Simulation summary

Ge2P2Te, sheet / r2SCAN+D3(BJ) / work function: 5.0 eV
Al10 Nb1 W1 (P312), (1,1) superlattice / PET-MAD-S 1.6 (machine-learned potential) / VRH shear modulus G: 66.49 GPa / VRH Young's modulus: 166.4 GPa / highest Γ-point phonon frequency of the simulation cell: 381.9 cm-1 / Poisson's ratio (Hill): 0.251 / longitudinal sound speed in the polycrystalline material: 6.405 km s⁻¹ / isotropic aggregate V_S: 3.693 km s⁻¹
Ge1 S1 Se1, 2D form / HSE03 (remark: doubtful) / E_vac − E_VBM: 6.3 eV
Ga1 In1 S1 Se1, 2D form, bilayer, 180° twist, S on top of Ga / HSE06@PBE (remark: doubtful) / E_vac − E_VBM: 5.7 eV
As2 Mo1 P2 W1 (Cm) / rSCAN / E_f: -0.3 eV atom⁻¹
Al2 Ga1 In1 N4 (Pm), (1,1) superlattice / DFT (PBE) / electron effective mass m*: 0.22 mₑ
Cd1 Mg1 Se4 Zn2 (P3m1) / DFT (PBEsol) / density: 4.893 g/cm3 / average distance from each atom to its closest neighbor: 2.484 Å / lattice constant a: 4.108 Å / unit-cell edge length c: 13.54 Å / mean Se–neighbor distance (4 nearest neighbors): 2.526 Å
tantalum disulfide, 2D form, bilayer, parallel stacking, S above subsurface S / DFT (PBE) / work function: 5.1 eV
Co2 Mo1 Ru4 W1 (P-6m2), (1,1) superlattice / revPBE / atomic volume: 14 Å³/atom
CuAu-ordered AlGaN2 (P-4m2), 1 + 1 superlattice / DFT (PBEsol) / electron effective mass m*: 0.25 mₑ
Ag4 Al1 Mg1 Sc2 (P4/mmm), (1,1) superlattice / PET-OMAD-S (machine-learned potential) / E_f: -0.3 eV atom⁻¹
Bi2 Se2 Te1, 2D form, parallel bilayer, Se-on-Bi stacking / PBE+D3(BJ) / E_vac − E_CBM: 4.7 eV
Al1 Ti1 W4 (Cmmm), (1,1) superlattice / PET-OMat-S (machine-learned potential) / atomic volume: 16 Å³/atom
ordered MoS1.5Se0.5 (P3m1) / PBE+D3(BJ) / atomic volume: 18 Å³/atom
Ge1 Pd1 Pt1 Si1 (Pmc21), (1,1) superlattice / SCAN (remark: doubtful: it includes the strain energy of another functional's geometry) / E_f: -0.6 eV atom⁻¹
Be4 Cd1 Cu1 (F-43m) / DFT (PBE) / atomic volume: 11 Å³/atom
Al2 As2 Ga2 P1 Sb1 (Cm), (2,2) superlattice / DFT (PBE) / density: 4.207 g/cm3 / average distance from each atom to its closest neighbor: 2.463 Å / lattice constant a: 11.60 Å / b lattice parameter: 8.220 Å / unit-cell edge length c: 8.211 Å / lattice angle β of the conventional cell: 90.00 degrees
Cs2Sn2IBr4Cl (P4/mmm), 2 + 2 superlattice / DFT (PBEsol) / E_f: -1.3 eV atom⁻¹
Hf1 N2 Ti2 Zr1 (Pm), (1,1) superlattice / PET-MAD-S 1.6 (machine-learned potential) / bulk elastic modulus: 178 GPa
Al2 As1 In2 P2 Sb1 (Pmm2), (1,1) superlattice / PET-OMat-S (machine-learned potential) / VRH shear modulus G: 30.03 GPa / VRH Young's modulus: 76.73 GPa
bismuth telluride, 2D form, parallel bilayer, Te-on-Bi stacking / PBE+D3(BJ) / lattice constant a: 4.342 Å / average distance from each atom to its closest neighbor: 3.090 Å / geometric thickness (center to center of the outermost atoms): 18.08 Å / vertical separation of the two layer centers: 10.51 Å
C1 N2 Nb3 (P-6m2) / PET-OMat-S (machine-learned potential) / atomic volume: 11 Å³/atom
niobium disulfide, 2D form, parallel bilayer, S-on-Nb stacking / DFT (r2SCAN) / work function: 5.5 eV
Ge1 Si1 Ta1 Y1 (Pc), (2,2) superlattice / MACE-MPA-0 (machine-learned potential) / E_f: -0.5 eV atom⁻¹